Task: estimate the HSE06 on r²SCAN geometries result for an O atom (neighbours Zn at 1.95 Å (which has 3 O), Zn at 2.06 Å (4 O), In at 2.14 Å (6 O), In at 2.14 Å (5 O); 2.73 Å from the defect) at an O vacancy (charge +1; the missing O was bonded to 2 In, 1 Ga and 1 Zn; nearest metals Ga at 1.7 Å, Zn at 2.0 Å, In at 2.5 Å, In at 2.9 Å and Ga at 3.2 Å) in low-density amorphous InGaZnO4 (5.53 g/cm³) (remark: a learned potential made the glass; this form is never the stable one in HSE06).
Answer: Ns↑ − Ns↓ in the atom's PAW sphere 0.007 electrons and α minus β p-electron population in the atom's PAW sphere 0.043 electrons